Computed values

Crystal & Symmetry & Theory & Theoretical minimum vertical gap between the valence and conduction bands [eV] & Theoretical band gap including spin-orbit coupling [eV] & Theoretical E$_{g}$^dir (with SOC) [eV] \\
\hline
BaPt(SO$_{4}$)$_{2}$ & C2/m & HSE06 & 3.80 & 3.75 & 3.75 \\